Relaxed structures from a DFT study of randomly placed Ga atoms on Al sites in Al3Sc (Pm-3m); 25.0 per 100 lattice sites, or 33% of the Al sites

They can include metastable forms, forms that only their symmetry keeps from distorting, and reference structures, such as a clean host or a free molecule. Many lattices were held, and may come from another functional. Learned potentials proposed many of the starting structures, and made any amorphous part.

A periodic cell (104 Al, 52 Ga and 52 Sc atoms), relaxed in PBEsol with the lattice free:
208
Lattice="0.0044 8.1256 -12.187 0.002 12.1853 8.1227 16.2125 0.0046 -0.0028" pbc="T T T"
Al 6.069 8.129 -10.16
Al 14.18 8.134 -10.159
Al 4.053 10.145 -10.161
Al 8.11 10.132 -10.17
Al 12.169 10.143 -10.161
Al 2.036 8.127 -10.128
Al 10.14 8.147 -10.137
Al 16.208 10.151 -10.147
Sc 8.075 12.198 -8.165
Al 2.05 6.091 -8.125
Al 6.07 6.093 -8.117
Al 10.128 6.091 -8.129
Al 14.177 6.098 -8.116
Sc 0.018 8.112 -8.117
Sc 4.065 8.137 -8.097
Sc 8.088 8.145 -8.088
Sc 12.146 8.135 -8.101
Al 14.196 10.148 -8.14
Al 2.038 10.172 -8.134
Ga 6.072 10.159 -8.142
Al 10.122 10.164 -8.131
Sc 4.101 12.193 -8.14
Sc 12.159 12.197 -8.136
Sc 16.209 12.194 -8.124
Al 2.048 14.201 -8.126
Ga 6.079 14.234 -8.079
Al 10.121 14.239 -8.112
Ga 2.038 4.076 -6.112
Al 6.074 4.074 -6.098
Al 10.136 4.076 -6.099
Al 4.058 6.065 -6.087
Al 8.103 6.07 -6.092
Al 12.171 6.093 -6.083
Al 16.205 6.093 -6.086
Ga 2.035 8.126 -6.082
Ga 6.064 8.088 -6.068
Ga 10.128 8.071 -6.101
Al 14.199 8.119 -6.095
Al 0.015 10.153 -6.108
Al 4.051 10.177 -6.088
Ga 8.117 10.193 -6.104
Ga 12.149 10.164 -6.13
Al 2.035 12.188 -6.099
Al 6.085 12.202 -6.078
Al 10.13 12.225 -6.117
Ga 14.195 12.208 -6.132
Al 0.016 14.213 -6.102
Al 4.05 14.219 -6.083
Al 8.121 14.236 -6.085
Al 12.15 14.224 -6.104
Ga 2.023 16.234 -6.118
Al 6.087 16.244 -6.068
Al 10.125 16.231 -6.102
Ga 14.211 16.249 -6.115
Sc 0.027 4.032 -4.064
Sc 8.085 4.042 -4.063
Sc 12.157 4.064 -4.064
Al 2.034 6.072 -4.062
Al 6.083 6.086 -4.068
Al 10.13 6.1 -4.054
Al 14.189 6.094 -4.069
Sc 0.006 8.129 -4.052
Sc 4.05 8.123 -4.062
Sc 8.113 8.172 -4.081
Sc 12.164 8.187 -4.066
Al 2.024 10.177 -4.067
Al 6.061 10.165 -4.062
Ga 10.144 10.179 -4.058
Ga 14.219 10.154 -4.066
Sc 12.195 12.149 -4.088
Sc 4.06 12.199 -4.059
Sc 8.123 12.157 -4.064
Sc 16.176 12.194 -4.083
Al 2.01 14.211 -4.069
Al 6.101 14.225 -4.076
Al 10.147 14.206 -4.081
Sc 0.006 16.262 -4.076
Sc 4.037 16.266 -4.07
Sc 12.167 16.265 -4.081
Al 6.062 18.295 -4.06
Ga 10.154 18.289 -4.053
Al 14.201 18.283 -4.057
Sc 8.125 20.277 -4.064
Sc 4.065 4.02 -4.045
Ga 14.182 14.225 -4.037
Sc 8.129 16.295 -4.032
Ga 2.026 18.3 -4.043
Al 12.164 6.106 -2.051
Ga 4.033 14.21 -2.06
Ga 6.081 16.266 -2.055
Ga 4.063 2.016 -2.012
Al 8.117 2.022 -2.02
Al 12.15 2.046 -2.023
Ga 16.188 2.046 -2.027
Al 2.038 4.067 -2.033
Ga 6.11 4.102 -2.007
Al 10.123 4.058 -2.039
Al 14.169 4.081 -2.029
Al 0.003 6.067 -2.033
Al 4.053 6.082 -2.035
Al 8.113 6.119 -2.049
Ga 2.031 8.1 -2.048
Ga 6.062 8.107 -2.035
Al 10.133 8.135 -2.05
Ga 14.213 8.088 -2.012
Al 0.005 10.165 -2.035
Al 4.051 10.172 -2.04
Ga 8.09 10.166 -2.02
Ga 12.181 10.164 -2.02
Al 2.015 12.19 -2.049
Al 6.085 12.189 -2.039
Al 10.139 12.208 -2.039
Al 14.198 12.194 -2.018
Al 0.009 14.222 -2.027
Al 8.119 14.194 -2.049
Al 12.163 14.2 -2.042
Al 2.027 16.247 -2.032
Ga 10.152 16.208 -2.025
Al 14.182 16.251 -2.031
Al 4.058 18.293 -2.023
Ga 8.095 18.321 -2.005
Al 12.176 18.292 -2.022
Ga 16.194 18.289 -2.021
Ga 10.134 6.129 -0.059
Ga 2.026 2.026 0.041
Al 6.1 2.013 0.004
Al 10.13 2.023 -0.007
Al 14.165 2.04 0.012
Sc 0.01 4.035 -0.011
Sc 4.069 4.04 -0.017
Sc 8.118 4.101 0.025
Sc 12.129 4.099 0.022
Al 2.031 6.07 -0.003
Al 6.073 6.113 -0.006
Al 14.204 6.085 -0.002
Sc 0.032 8.137 0
Sc 4.03 8.139 -0.004
Sc 8.108 8.144 0.007
Sc 12.169 8.128 -0.005
Ga 2.036 10.187 0.006
Al 6.059 10.162 -0.016
Ga 10.148 10.154 0.005
Al 14.206 10.163 0.008
Sc 0.013 12.173 -0.002
Sc 4.07 12.202 -0.007
Sc 8.097 12.179 0.022
Sc 12.155 12.162 -0.011
Al 2.022 14.206 -0.002
Ga 6.093 14.217 -0.005
Al 10.144 14.198 -0.003
Al 14.188 14.217 -0.006
Sc 4.072 16.22 -0.024
Sc 8.097 16.234 -0.033
Sc 12.152 16.248 -0.015
Sc 0.016 16.258 -0.001
Ga 10.127 4.02 2.046
Al 2.035 4.068 2.042
Ga 6.071 4.056 1.987
Al 14.193 4.053 2.025
Al 0.006 6.075 2.023
Al 4.05 6.087 2.02
Ga 8.124 6.122 2.03
Ga 12.17 6.106 2.041
Ga 6.04 8.131 1.992
Al 10.15 8.125 2.033
Ga 14.22 8.143 2.025
Al 4.042 10.172 2.034
Ga 8.119 10.161 2.008
Al 12.18 10.158 2.03
Al 2.036 12.191 2.035
Ga 6.055 12.176 2.013
Al 10.154 12.192 2.032
Al 14.191 12.19 2.036
Al 4.051 14.216 2.018
Ga 8.156 14.227 2.024
Al 12.16 14.209 2.026
Al 16.206 14.209 2.016
Al 14.194 16.25 2.028
Ga 2.031 8.106 2.05
Al 0.01 10.176 2.05
Al 14.193 6.098 4.048
Sc 8.071 8.159 4.028
Ga 10.135 10.155 4.048
Al 14.204 10.169 4.05
Sc 8.082 12.162 4.027
Ga 2.042 14.201 4.037
Al 14.175 14.226 4.05
Sc 0.012 8.124 4.061
Sc 4.073 8.136 4.064
Sc 12.171 8.14 4.061
Al 2.035 10.177 4.06
Ga 6.065 10.159 4.072
Sc 0.006 12.211 4.09
Sc 4.084 12.202 4.072
Sc 12.158 12.164 4.083
Ga 6.092 14.211 4.057
Al 10.136 14.207 4.066
Ga 12.16 10.148 6.084
Al 0.009 10.165 6.089
Ga 4.062 10.17 6.095
Ga 8.096 10.151 6.095
Al 2.025 12.188 6.084
Al 6.098 12.194 6.106
Al 10.121 12.208 6.079
Ga 14.185 12.19 6.093
Sc 0.011 12.189 8.113
Sc 4.032 12.188 8.108
Sc 12.159 12.162 8.097

A periodic cell (104 Al, 52 Ga and 52 Sc atoms), relaxed in PBEsol with the lattice free:
208
Lattice="-12.1937 -8.1165 -4.0699 -8.125 4.0706 12.1725 -4.074 12.1742 -8.1102" pbc="T T T"
Al -14.236 4.055 -10.153
Ga -12.211 6.077 -10.184
Al -14.207 2.033 -8.114
Sc -16.254 4.056 -8.134
Sc -12.2 4.113 -8.116
Ga -14.266 6.078 -8.13
Ga -10.154 6.069 -8.081
Sc -12.205 8.06 -8.126
Sc -8.154 8.096 -8.142
Al -6.098 10.134 -8.123
Al -12.205 -2.023 -6.074
Al -14.227 0.003 -6.086
Al -10.168 0.004 -6.091
Al -16.25 2.029 -6.102
Al -12.203 2.034 -6.103
Al -14.238 4.049 -6.066
Al -10.15 4.044 -6.09
Al -18.296 4.065 -6.116
Al -16.256 6.068 -6.093
Al -8.136 6.082 -6.057
Ga -14.231 8.129 -6.078
Al -10.172 8.118 -6.082
Al -6.117 8.108 -6.078
Ga -8.137 10.137 -6.106
Ga -4.092 10.141 -6.075
Al -6.113 12.184 -6.094
Ga -12.202 6.072 -6.047
Al -14.237 -2.015 -4.072
Al -10.174 -2.025 -4.068
Ga -18.297 2.032 -4.123
Al -14.229 2.047 -4.074
Ga -10.155 2.008 -4.104
Al -6.103 2.031 -4.08
Ga -18.281 6.1 -4.08
Al -10.159 6.092 -4.059
Al -6.105 6.085 -4.056
Sc -16.279 8.129 -4.104
Sc -12.2 8.119 -4.056
Sc -8.145 8.131 -4.051
Sc -4.063 8.128 -4.07
Al -14.24 10.141 -4.058
Al -10.172 10.16 -4.07
Sc -8.138 12.162 -4.071
Sc -12.209 -4.052 -4.047
Sc -16.272 0.03 -4.032
Sc -12.197 0.018 -4.026
Sc -8.112 -0.016 -4.037
Sc -12.167 4.043 -4.036
Sc -8.158 4.031 -4.027
Sc -4.067 4.044 -4.047
Sc -16.299 4.052 -4.034
Al -14.246 6.074 -4.042
Al -6.103 10.144 -4.034
Al -12.197 -6.094 -2.047
Ga -14.235 -4.073 -2.028
Al -10.177 -4.066 -2.034
Ga -6.102 -4.05 -2.036
Al -16.269 -2.04 -2.044
Ga -12.159 -2.027 -2.024
Ga -8.183 -2.041 -2.017
Ga -18.277 0.001 -2.044
Ga -14.237 -0.012 -2.031
Al -10.162 0.006 -2.024
Ga -6.092 0.003 -2.023
Ga -12.216 2.031 -2.012
Ga -8.116 2.03 -2.019
Ga -4.054 2.036 -2.03
Ga -16.224 2.056 -2.018
Ga -18.274 4.08 -2
Al -14.231 4.081 -2.023
Ga -10.169 4.099 -2.02
Al -6.1 4.073 -2.023
Al -2.032 4.074 -2.023
Ga -20.341 6.114 -2.036
Al -16.249 6.114 -2.017
Al -12.222 6.103 -2.028
Al -8.111 6.106 -2.027
Al -4.069 6.101 -2.022
Al -18.278 8.146 -2.029
Al -14.244 8.114 -2.046
Ga -10.151 8.114 -2.028
Al -6.098 8.108 -2.031
Ga -12.18 10.149 -2.044
Al -16.278 10.16 -2.048
Al -8.139 10.161 -2.027
Al -10.151 12.191 -2.02
Al -8.149 14.19 -2.032
Al -14.224 -6.104 -0.011
Sc -16.245 -4.049 -0.011
Sc -12.194 -4.043 0.01
Al -14.24 -2.01 -0.016
Al -10.149 -2.037 0.004
Al -6.111 -2.046 -0.003
Sc -16.271 0.014 -0.034
Sc -12.187 0.006 -0.006
Sc -8.123 -0.002 -0.029
Sc -4.078 -0.014 -0.029
Al -18.31 2.029 -0.005
Al -14.224 2.036 0.006
Al -10.149 2.032 0.005
Al -6.1 2.044 0.016
Al -2.035 2.011 0.006
Sc -16.272 4.045 0.012
Sc -20.314 4.085 -0.034
Sc -12.184 4.054 -0.002
Sc -8.155 4.08 -0.012
Sc -4.052 4.052 0.003
Ga -22.365 6.089 -0.007
Al -18.28 6.129 -0.005
Al -14.227 6.092 -0.024
Ga -10.185 6.115 0.013
Al -6.094 6.087 -0.009
Sc -20.34 8.119 -0.014
Sc -8.129 8.128 0.028
Sc -16.237 8.156 0.017
Sc -12.202 8.159 -0.001
Al -18.298 10.157 -0.026
Ga -14.252 10.161 -0.022
Al -10.145 10.166 -0.006
Sc -12.225 12.146 -0.016
Sc -8.086 12.183 0.045
Al -10.176 14.202 0
Ga -14.237 -4.047 1.998
Al -16.244 -2.007 2.024
Ga -12.213 -1.992 2.014
Al -8.114 -2.036 2.012
Al -18.299 0.011 2.003
Al -14.238 0.001 2.016
Ga -10.125 0.007 2.018
Al -6.114 0.007 2.018
Al -20.338 2.022 2
Ga -16.249 2.006 2.003
Ga -12.196 2.031 2.018
Al -8.117 2.042 2.023
Al -4.076 2.012 2.023
Al -22.337 4.058 2.022
Ga -18.308 4.098 2.001
Ga -14.233 4.109 2.015
Al -10.165 4.059 2.036
Al -6.093 4.052 2.022
Al -20.321 6.116 2.032
Al -16.277 6.101 2.026
Al -12.187 6.091 2.029
Ga -8.142 6.078 2.025
Al -18.3 8.122 2.017
Ga -14.226 8.066 2.02
Al -10.178 8.127 2.035
Ga -16.28 10.169 2.007
Ga -12.151 10.174 2.03
Ga -8.181 10.156 2.048
Al -14.218 12.186 2.028
Al -10.178 12.194 2.023
Al -12.208 14.207 2.015
Sc -16.24 -4.063 4.045
Ga -18.262 -2.021 4.028
Sc -12.167 0.026 4.031
Al -10.135 2.053 4.048
Sc -16.28 4.022 4.019
Sc -20.299 4.059 4.039
Sc -8.107 8.107 4.019
Sc -16.243 8.163 4.026
Sc -12.232 8.15 4.031
Al -14.239 -2 4.06
Sc -20.303 -0.009 4.061
Sc -16.284 0.036 4.052
Sc -8.147 -0.006 4.066
Al -22.348 2.037 4.051
Ga -18.331 2.02 4.062
Al -14.23 2.027 4.052
Al -6.096 2.031 4.051
Sc -12.2 4.044 4.05
Sc -8.129 4.087 4.058
Al -18.287 6.118 4.063
Al -14.241 6.086 4.072
Al -10.184 6.113 4.057
Ga -6.081 6.071 4.092
Ga -14.232 10.172 4.095
Al -10.162 10.156 4.076
Sc -12.198 12.182 4.065
Sc -12.189 16.226 4.06
Al -18.29 -4.04 6.065
Ga -20.338 -2.016 6.098
Al -16.249 -2.008 6.086
Al -18.288 0.004 6.113
Al -14.22 -0.011 6.069
Ga -10.169 0.029 6.065
Ga -16.261 2.043 6.088
Ga -12.206 2.04 6.069
Al -8.106 2.039 6.085
Al -6.088 4.048 6.088
Al -14.236 4.087 6.066
Ga -10.157 4.08 6.086
Al -16.252 6.089 6.063
Al -12.201 6.101 6.079
Al -8.138 6.111 6.082
Al -14.239 8.114 6.102
Al -10.163 8.128 6.074
Al -12.186 10.151 6.101
Al -18.289 -2.014 8.108
Sc -16.232 0.038 8.134
Sc -12.193 0.03 8.118
Ga -14.222 2.04 8.085
Al -10.138 2.042 8.111
Sc -12.209 4.045 8.121
Sc -8.121 4.095 8.111
Al -10.166 6.103 8.105
Ga -12.138 2.038 10.149
Al -10.147 4.058 10.138

A periodic cell (104 Al, 52 Ga and 52 Sc atoms), relaxed in PBEsol with the lattice free:
208
Lattice="-4.0574 12.1827 -0.0003 -0.0005 0.0001 -16.2403 -16.2358 -4.0628 -0.0005" pbc="T T T"
Al -10.147 -2.066 -16.235
Ga -14.222 -2.042 -16.204
Al -14.205 2.042 -16.233
Al -2.037 2.032 -16.221
Sc -16.259 4.068 -16.23
Sc -8.11 4.076 -16.226
Ga -14.227 6.085 -16.221
Ga -10.132 6.058 -16.224
Sc -8.128 8.112 -16.237
Sc -4.047 8.071 -16.206
Al -6.071 10.136 -16.233
Al -10.15 10.155 -16.232
Al -16.238 -2.031 -14.203
Al -12.181 -2.041 -14.214
Al -14.208 0.004 -14.203
Ga -10.146 -0.016 -14.24
Ga -6.094 0.022 -14.228
Al -2.039 -0.01 -14.218
Al -16.219 2.016 -14.206
Al -12.192 2.032 -14.228
Al -8.121 2.03 -14.216
Al -4.057 2.03 -14.221
Al -14.214 4.047 -14.2
Ga -6.089 4.028 -14.191
Ga -18.255 4.076 -14.212
Al -10.147 4.064 -14.198
Al -2.026 4.055 -14.222
Al -16.225 6.1 -14.196
Al -12.181 6.086 -14.19
Al -8.107 6.094 -14.185
Ga -4.078 6.067 -14.19
Al -18.264 8.12 -14.193
Al -14.194 8.121 -14.214
Ga -10.146 8.113 -14.208
Ga -6.112 8.153 -14.193
Al -12.178 10.13 -14.241
Al -8.115 10.17 -14.215
Al -4.066 10.165 -14.214
Al -14.207 -2.023 -12.185
Ga -10.145 -2.032 -12.183
Sc -16.273 0.01 -12.153
Sc -12.14 0.001 -12.202
Sc -8.12 -0.011 -12.203
Sc -4.09 -0.004 -12.155
Al -14.2 2.015 -12.19
Ga -10.142 2.037 -12.162
Al -6.093 2.029 -12.177
Ga -2.02 2.009 -12.219
Sc -16.256 4.046 -12.167
Sc -12.176 4.045 -12.174
Sc -8.105 4.051 -12.184
Sc -4.044 4.053 -12.163
Ga -18.249 6.104 -12.167
Al -14.204 6.086 -12.193
Al -10.148 6.071 -12.179
Al -6.092 6.11 -12.171
Ga -2.033 6.09 -12.182
Sc -16.218 8.123 -12.171
Sc -12.166 8.14 -12.17
Sc -4.03 8.122 -12.212
Sc -8.147 8.153 -12.173
Ga -10.166 10.159 -12.198
Al -6.088 10.161 -12.188
Sc -4.055 12.169 -12.171
Al -14.192 -0.011 -10.16
Ga -6.101 4.084 -10.154
Al -12.168 6.073 -10.151
Al -8.12 6.091 -10.152
Al -6.081 8.111 -10.164
Al -16.22 -2.043 -10.145
Al -12.188 -2.02 -10.147
Al -8.125 -2.018 -10.142
Al -10.143 0.004 -10.139
Ga -6.125 0.011 -10.148
Al -2.021 0.009 -10.148
Ga -16.214 2.037 -10.139
Al -12.178 2.023 -10.143
Al -8.123 2.035 -10.147
Ga -4.056 2.016 -10.148
Al -18.262 4.056 -10.132
Ga -14.191 4.076 -10.15
Al -10.142 4.067 -10.134
Ga -2.04 4.06 -10.121
Al -16.237 6.081 -10.144
Al -4.06 6.112 -10.147
Al -18.253 8.135 -10.142
Ga -14.198 8.099 -10.144
Ga -10.163 8.092 -10.146
Ga -4.075 10.144 -10.144
Ga -8.079 10.158 -10.141
Al -14.208 -2.031 -8.117
Al -10.15 -2.033 -8.12
Sc -16.244 0.008 -8.143
Sc -12.166 0.002 -8.108
Sc -8.12 0.002 -8.12
Sc -4.061 0.001 -8.147
Al -14.195 2.011 -8.111
Al -10.144 2.038 -8.137
Al -6.098 2.024 -8.115
Al -2.02 2.028 -8.104
Sc -4.075 4.046 -8.144
Sc -16.22 4.05 -8.122
Sc -12.184 4.059 -8.106
Sc -8.105 4.065 -8.104
Al -18.25 6.099 -8.124
Al -14.2 6.096 -8.111
Al -10.146 6.088 -8.118
Al -6.088 6.12 -8.126
Al -2.042 6.088 -8.112
Sc -16.222 8.118 -8.131
Sc -12.174 8.119 -8.145
Sc -8.128 8.138 -8.149
Sc -4.046 8.134 -8.118
Al -6.087 10.146 -8.109
Al -10.153 10.156 -8.108
Sc -4.067 12.172 -8.12
Al -16.229 -2.021 -6.09
Al -12.188 -2.038 -6.093
Al -14.2 -0.013 -6.087
Ga -10.147 -0.001 -6.109
Al -6.091 0.005 -6.102
Ga -2.035 0.004 -6.082
Al -16.235 2.004 -6.1
Al -12.171 2.016 -6.092
Al -8.118 2.012 -6.095
Al -4.064 2.023 -6.096
Ga -18.255 4.044 -6.105
Ga -14.205 4.078 -6.102
Ga -10.147 4.081 -6.102
Ga -6.088 4.08 -6.107
Al -2.036 4.059 -6.089
Al -16.237 6.11 -6.095
Al -12.175 6.121 -6.081
Al -8.116 6.129 -6.092
Al -4.058 6.085 -6.093
Al -18.267 8.133 -6.098
Al -14.196 8.112 -6.096
Al -10.149 8.118 -6.102
Al -6.091 8.124 -6.089
Al -12.172 10.141 -6.106
Al -8.112 10.154 -6.103
Al -4.054 10.155 -6.096
Ga -10.145 -2.058 -4.091
Al -14.209 -2.033 -4.069
Al -18.257 2.021 -4.067
Ga -14.193 2.027 -4.063
Al -2.035 2.036 -4.075
Sc -8.115 4.042 -4.091
Sc -16.234 4.057 -4.084
Sc -12.174 4.05 -4.073
Sc -4.076 4.055 -4.052
Al -14.209 6.099 -4.067
Al -10.142 6.092 -4.072
Al -6.103 6.107 -4.063
Sc -16.23 8.133 -4.051
Sc -4.034 8.124 -4.065
Al -6.079 10.134 -4.063
Ga -10.156 10.181 -4.109
Sc -4.067 12.171 -4.058
Sc -16.223 0.006 -4.037
Sc -12.145 -0.007 -4.028
Sc -8.154 -0.021 -4.043
Sc -4.059 -0.012 -4.041
Ga -10.144 2.042 -4.04
Ga -6.101 2.003 -4.048
Ga -18.256 6.107 -4.04
Sc -12.158 8.147 -4.021
Sc -8.142 8.155 -4.038
Ga -12.193 6.074 -2.066
Al -8.113 6.081 -2.056
Ga -4.067 6.104 -2.065
Ga -12.184 -2.056 -2.027
Al -16.226 -2.047 -2.036
Ga -14.211 0.018 -2.025
Ga -10.153 0.008 -2.013
Al -6.101 0.003 -2.017
Ga -2.015 0.016 -2.028
Al -8.108 2.039 -2.018
Al -4.068 2.036 -2.015
Al -16.239 2.051 -2.031
Al -12.185 2.051 -2.016
Ga -2.02 4.031 -2.045
Al -18.261 4.058 -2.039
Al -14.22 4.053 -2.033
Al -10.134 4.07 -2.047
Al -6.099 4.055 -2.034
Al -16.223 6.086 -2.041
Al -18.277 8.118 -2.037
Al -14.209 8.108 -2.025
Ga -10.126 8.107 -2.022
Al -6.084 8.124 -2.03
Ga -12.178 10.146 -2.005
Ga -8.097 10.15 -2.015
Al -4.069 10.127 -2.015
Sc -16.235 -0.004 -0.022
Sc -12.168 -0.017 -0.027
Sc -8.143 -0.003 -0.005
Sc -4.061 -0.012 -0.016
Ga -18.236 2.029 -0.004
Al -6.088 2.04 -0.013
Ga -10.153 2.065 -0.007
Sc -12.169 4.088 -0.014
Sc -4.06 4.117 -0.005
Ga -18.265 6.1 -0.022
Ga -6.121 6.098 -0.027
Sc -20.286 8.117 -0.006
Sc -16.247 8.121 -0.007
Sc -12.149 8.081 -0.029
